DFT results

CuNbS₃ in C2/m, #12; MACE-MPA-0 (machine-learned potential) (remark: without LO-TO splitting); maximum zone-center phonon frequency (no LO-TO splitting): 411 cm-1